DFT results

Formula; Symmetry; Functional; Calculated smallest direct gap [eV]
AlGaCoO4; P4122, No. 91; HSE; 4.16